| Formula | Case | Functional | Remark | Result |
|---|---|---|---|---|
| OH-functionalized amorphous SiO₂ (4.1 groups/nm²) | reaction O-H* + O-Ta(OEt)4* → (O)2Ta(OEt)3* + EtOH (later ligand exchange; following O-H* + Ta(OEt)5 → O-Ta(OEt)4* + EtOH; the grafted Ta is bonded to one O and one OH of the surface), calculated in a cell of 1.45 square nanometers | r²SCAN+rVV10 | one patch of a glass that a learned potential made | H-O distance at the transition state (a bond that the reaction forms) 1.28 Å; O-H distance at the transition state (a bond that the reaction breaks) 1.15 Å; Ta-O distance at the transition state (a bond that the reaction breaks) 2.17 Å; lower bound on the transition state's imaginary frequency 604 cm-1 |
| 5-atom Mg cluster on hydroxylated monoclinic HfO₂(1̄11), with 2.3 terminal OH and 2.3 bridging OH per nm² | most stable configuration found, no reaction with the surface | PBEsol | the same calculation in r2SCAN+rVV10 missed its lab check; may include a change of the surface itself | energy to detach one atom as an isolated adatom 0.21 eV |